DFT results

Crystal	System	Theory	Remark	Result
a shorted capacitor of polar (Pca21) Hf0.5Zr0.5O2 (111) between Ru(0001) electrodes	6 cation planes thick, ordered alloy, hcp Ru strained to fit the film, abrupt single-domain model, polarization counted from cubic fluorite, with 1 O removed for each outermost cation at its top interface	TASK on r2SCAN+rVV10 geometries	not checked against measurements	shift in the average of the top and bottom electron barriers on switching the polarization from down to up -0.23 eV
orthorhombic (Pca2_1) Hf₀.₅Zr₀.₅O₂(001) ferroelectric capacitor with W(110) electrodes at zero bias	thickness: 8 cation planes, alloy: ordered, electrodes: bcc W strained to the film, model: abrupt, single-domain, P reference: cubic fluorite, top interface: 1/6 added O per outermost cation	r2SCAN+rVV10	not checked against measurements	shift in the average of the top and bottom electron barriers on switching the polarization from down to up 0.00 eV; ΔE (Pup state minus P_down state) -0.05 J m-2; VTE at which both polarities are equally favorable in energy (first-order estimate) 0.04 V
wurtzite Al₀.₆₇Sc₀.₃₃N(0001) film sandwiched between two Pt(111) electrodes under short-circuit boundary conditions	8 cation planes thick, ordered alloy with zigzag chains of the rarer cation, fcc Pt strained to fit the film, single domain, with 1 N added for each outermost cation at its top interface	RPBE on r2SCAN+rVV10 geometries	not checked against measurements; an interface reacted	shift in the average of the top and bottom electron barriers on switching the polarization from down to up -0.41 eV; ΔE (Pup state minus P_down state) -0.62 J m-2
orthorhombic (Pca2_1) Hf₀.₅Zr₀.₅O₂(001) ferroelectric capacitor with Mo(110) electrodes at zero bias	8 cation planes thick, ordered alloy, bcc Mo strained to fit the film, abrupt single-domain model, polarization counted from cubic fluorite, with Ti in place of all the outermost cations at its top interface	RPBE on r2SCAN+rVV10 geometries	not checked against measurements	shift in the average of the top and bottom electron barriers on switching the polarization from down to up 0.44 eV; ΔE (Pup state minus P_down state) -0.47 J m-2
tetragonal P4mm PbTiO₃(001) ferroelectric capacitor with Pt(001) electrodes under short-circuit boundary conditions	17 cation planes thick, ending in PbO, fcc Pt strained to fit the film, abrupt single-domain model, with Sr in place of all the outermost cations at its top interface	r2SCAN+rVV10	not checked against measurements; carriers spilled into the film in r2SCAN+rVV10, so barriers and fields reflect a pinned band edge, not the interface	shift in the average of the top and bottom electron barriers on switching the polarization from down to up -0.84 eV; VTE at which both polarities are equally favorable in energy (first-order estimate) -0.28 V
short-circuited TiN(111)/Hf₀.₅Zr₀.₅O₂(001)/TiN(111) capacitor with a polar Pca2_1 film and Ti-terminated electrodes	8 cation planes thick, ordered alloy, rock-salt TiN strained to fit the film, abrupt single-domain model, polarization counted from cubic fluorite, with 1/2 O removed for each outermost cation at its top interface	LDA on r2SCAN+rVV10 geometries	not checked against measurements	shift in the average of the top and bottom electron barriers on switching the polarization from down to up -0.03 eV; ΔE (Pup state minus P_down state) 0.00 J m-2
a shorted capacitor of tetragonal (P4mm) PbTiO3 (001) between Pd(001) electrodes	16 cation planes thick, ending in TiO2 below and PbO above, fcc Pd strained to fit the film, abrupt single-domain model	r2SCAN+rVV10	not checked against measurements; carriers spilled into the film in r2SCAN+rVV10, so barriers and fields reflect a pinned band edge, not the interface	shift in the average of the top and bottom electron barriers on switching the polarization from down to up 0.20 eV; VTE at which both polarities are equally favorable in energy (first-order estimate) 0.69 V